Calculated properties

Within DFT-PBEsol, CaPb3Ge2O8 in No. 5 is found to have a calculated direct gap Eg,dir of 2.914 eV.

Ga3AsTe3 in No. 160 (pressurized to 3 GPa) was studied in PET-OMAD-S (machine-learned potential), where its volume equals 24.0 Å^3/atom.

C15H10O2 in No. 2 was studied in r2SCAN+D3(BJ), where its calculated direct gap Eg,dir equals 1.891 eV.

Within WC, Cs5AuO2Se in No. 123 is found to have a calculated direct gap Eg,dir of 1.360 eV.

Within PET-MAD-S 1.6 (machine-learned potential), Pd3Si4 in No. 166 is found to have a heat of formation of -0.29 eV per atom.

Within DFT-PBEsol, cubic Laves phase UAl2 (+3% [001] uniaxial strain) is found to have an average DOS within approximately ±0.2 eV of the Fermi level of 1.829 states/eV per atom, a spin polarization near EF of 39.83 %, a highest spin moment of any atom of 2.044 μB, an energy difference ΔE with respect to the unstrained lattice of 9.717 meV per atom and a longitudinal stress in uniaxial tension (+) or compression (−) of 5.398 GPa.

Within MS1, Cu2InSn in No. 38 (remark: doubtful: it includes the strain energy of another functional's geometry) is found to have a heat of formation of -0.01 eV per atom.

TiNbBi in P4/nmm was studied in hybrid DFT (HSE06), where its minimum optical phonon frequency ω_min at the Γ point (imaginary modes negative) equals 78.81 1/cm.

Within r2SCAN+rVV10, ScO2 in No. 225 is found to have a volume of 10.7 Å^3/atom.

Within hybrid DFT (HSE06), ZnHgSSe in P3m1 is found to have a volume of 24.5 Å^3/atom.

A-La2O3 (strained +3% in shear between [1-100] and [0001]) was studied in DFT (r2SCAN) (remark: doubtful), where its CBM effective mass equals 1.34 m_e.

AgZn5 in No. 65 was studied in MACE-MPA-0 (machine-learned potential), where its volume equals 15.2 Å^3/atom.

Within rev-vdW-DF2, Ce2GeCl2 in No. 164 is found to have a heat of formation of -1.60 eV per atom.

MnNF in No. 31 was studied in DFT (r2SCAN), where its magnetization M equals 0.00 μB/atom.

Within DFT-PBEsol, Ti3Co4Rh in No. 166 is found to have a K0 of 214 GPa.

ordered Sr0.5Ca1.5RhAgN in No. 69 was studied in hybrid DFT (HSE06), where its θD from the mean sound velocity equals 330.5 K.